Computed values

formula, space group, case, theory, remark, result
InGaCdO4, Imma, on the lattice of InGaZnO4, HSE03, -, theoretical E_g 2.94 eV
AlGeSb, R-3m, -, PET-OMAD-S (machine-learned potential), -, ΔE_f 0.06 eV atom⁻¹
W5Ru3, Cmmm, -, GGA-PBEsol, -, ΔE_f 0.10 eV atom⁻¹
Sr2PbO4-type dicadmium stannate, -, +0.75% [001] uniaxial strain, DD-RSH-CAM, -, theoretical E_g 3.06 eV
Li2CdSiSe2Te2, Fmm2, -, r²SCAN, -, cell parameter a 8.336 Å; length of lattice vector b 8.656 Å; cell parameter along the c axis 12.02 Å; density 4.346 g/cc; mean nearest-neighbour (NN) spacing 2.467 Å; mean interatomic distance between selenium and its 4 nearest neighbouring atoms 2.530 Å
Ni2In, Fd-3m, on the lattice of Cu2In, r²SCAN, -, DOS within ~0.2 eV of E_F 1.162 states/eV per atom; spin polarization ratio near the Fermi energy -56.93 %; maximum atom-resolved spin moment 0.325 μ_B
Al₂PtPd, "P4/mmm, no. 123", -, HSE, -, minimum optical phonon frequency ω_min at the Γ point (imaginary modes negative) 70.39 cm-1
GaAl₃AsSb₃, "P3m1, no. 156", -1.2% [0001] uniaxial strain, PBEsol+D3(BJ), -, minimum optical phonon frequency ω_min at the Γ point (imaginary modes negative) 34.96 cm-1
Rb₂NaP, "P6₃/mmc, no. 194", (0001)-plane biaxial strain: -0.75%, HSE, -, minimum optical phonon frequency ω_min at the Γ point (imaginary modes negative) 47.59 cm-1
Pt3TeS3Se2, P3m1, -, HSE06+D3(BJ), -, theoretical E_g 0.00 eV
ordered Sr₀.₅Ca₀.₅O, "P4/mmm, no. 123", -, r²SCAN, -, minimum optical phonon frequency ω_min at the Γ point (imaginary modes negative) 146.8 cm-1
CdHg₃ZnSe₅, "Imm2, no. 44", 4 GPa, PET-OMAD-S (machine-learned potential), without LO-TO splitting, ω_max(Γ) 227 cm-1
Fr₂AgAsCl₆, "Fm3̄m, no. 225", -, r²SCAN, -, "minimum optical phonon frequency ω_min at the Γ point (imaginary modes negative) 41.42 cm-1; ⟨ε_∞⟩ 4.516; n_avg (long-wavelength limit, mean over directions) 2.125; refractive index difference n_e − n_o 0.000"
C16 Zr₂Ni, "I4/mcm, no. 140", +2.25% [110] uniaxial strain, EAM (force field), -, minimum optical phonon frequency ω_min at the Γ point (imaginary modes negative) 97.89 cm-1
WAl, "Fd3̄m, no. 227", -, GGA-PBEsol, -, ΔE_f -0.03 eV atom⁻¹
K₂CaH₃F, "Immm, no. 71", -, GGA-PBEsol, -, electron band mass 0.74 m_0
Zr₂MoPd, "P4/mmm, no. 123", -, HSE, -, theoretical E_g 0.00 eV
Cd₂SnGeBr₈, "P1̄, no. 2", -, r²SCAN+SOC, -, electron band mass 0.52 m_0
NaCaAt₃, "P6₃/mmc, no. 194", -, r²SCAN+D3(BJ)-ATM, -, average volume per atom 47.3 Å³ per atom
MgSnP₂O₈, "C2/m, no. 12", "-1.5% (100) biaxial strain, out-of-plane dimension fixed", DD-RSH-CAM, -, theoretical direct band gap 7.590 eV
H3OCl, R3m, -, LDA, doubtful: it relaxed to a cell whose proportions differ from the given one's by over 8%, minimum optical phonon frequency ω_min at the Γ point (imaginary modes negative) 213.7 cm-1
La₂PdCuGe₂, "P6̄m2, no. 187", "under uniaxial strain of +2.4% in the [11̄00] direction, other dimensions fixed", GGA-PBEsol, -, DOS within ~0.2 eV of E_F 0.719 states/eV per atom; elastic strain energy 6.044 meV per atom; uniaxial stress (tension positive) 3.530 GPa
GaAl₂BN₄, "I4̄, no. 82", -, PBEsol on HSE06 bands with spin–orbit coupling, -, basal-plane hole mobility at 300 K 73.69 cm2/V·s; hole mobility along the c axis at 300 K 75.01 cm2/V·s; average μ_h in the strain plane at 300 K 73.69 cm2/V·s; hole mobility μ_h normal to the plane of strain at 300 K 75.01 cm2/V·s
In₂H₂I₃Br, "Fmm2, no. 42", -, BLYP, doubtful, "⟨ε_∞⟩ 5.575; n_avg (long-wavelength limit, mean over directions) 2.361"
MgCu₂SiTe₄, "I4̄2m, no. 121", -, r²SCAN, -, average volume per atom 27.8 Å³ per atom
K₂PbSe₂O₈, "R3̄m, no. 166", (112̄0)-plane biaxial strain: -2.4%, TPSSh, -, theoretical E_g 4.72 eV
V₃Ti, "Cmmm, no. 65", -, PET-OMat-S (machine-learned potential), -, average volume per atom 14.4 Å³ per atom
BGaAlP3, P3m1, -, M06-2X, -, theoretical E_g 3.88 eV
Si₂GeGa, "Cm, no. 8", -, HSE, -, bulk modulus B_0 59 GPa
Mg2Al2S2Se3, P-3m1, -, HSE06+D3, -, average volume per atom 22.0 Å³ per atom
TiRhAs, "F4̄3m, no. 216", -, GW (G0W0@HSE06), -, theoretical E_g 1.42 eV
KAlTe₂, "I4/mcm, no. 140", -, r²SCAN, -, ΔE_f -0.96 eV atom⁻¹